Crystal & Symmetry & Case & Functional & Remark & Result \\
\hline
a-In-Zn-O (cation ratio In:Zn = 1:2) & - & O atom (bonded to 2 In and 2 Zn at 1.94 to 2.18 Å), non-defective cell, melt-quench realization 7 & LAK on r2SCAN geometries & such values missed their lab check; a learned potential made the glass & C_Q (e²qQ/h) of ¹⁷O -2.11 MHz \\
bare rutile TiO$_2$(110) & - & ordered monolayer of the sulfonic acid C6H6O3S (R-SO3H → RSO3* + H*, R = phenyl, H* on a surface anion), molecular coverage 5.23 nm⁻², 2 per periodic cell & BEEF-vdW on rev-vdW-DF2 geometries & this kind of calculation missed its lab check; sensitive to the slab's thickness; such changes were mostly too negative; not every molecule is bonded to the surface; protons moved, so the layer isn't quite the equation's product & work function change upon coating (vacuum level shift, no band bending) -0.40 eV \\
the reaction Ni(EtCp)2* → Ni(cyclo[C(CHCH3)CHCHCHCH])(EtCp)* + H* on Al/Ni-terminated NiAl(110) precovered with 1.8 CH3CH(CH2)CH3 per nm² & - & 1.64 nm² cell & harmonic transition-state theory on r2SCAN+rVV10//rev-vdW-DF2 & the same calculation in rev-vdW-DF2 missed its lab check on clean surfaces' barriers; may be too fast, as any rise to the separated fragments isn't counted & base-10 logarithm of the forward reaction rate constant in s⁻¹ at 200 °C 5.8; base-10 logarithm of the forward reaction rate constant in s⁻¹ at 300 °C 7.1; base-10 logarithm of the forward reaction rate constant in s⁻¹ at 400 °C 8.0 \\
HfZrO$_4$ & Pc & Al–Y complex (AlZr–YHf), polar orthorhombic phase, Hf and Zr in alternate (001) planes, charge -1, spin 1/2, about C1 symmetry, nucleus: Zr with 7 O at 2.03 to 2.31 Å, 4.67 Å from the atom with the most spin & HSE06 & this charge is never the stable one; the isotropic part lacks core polarization & b(⁹¹Zr) (axial hf coupling, A∥ = a + 2b) -0.79 MHz \\